crystal	symmetry	case	theory	remark	shortest Ta–O bond length, q = +3 [Å]	distance of the Ta atom from the lattice site, charge +3 [Å]	shortest Ta–O bond length, q = +2 [Å]	distance of the Ta atom from the lattice site, charge +2 [Å]	shortest Ta–O bond length, q = +1 [Å]	distance of the Ta atom from the lattice site, charge +1 [Å]
orthorhombic ordered Mg₀.₅Zn₀.₅O	Pmc2₁	Ta incorporated on the Zn sublattice (Ta(Zn)), alloy with ordered site occupancies	HSE	this charge state isn't settled	1.88	0.25	1.88	0.24	1.86	0.18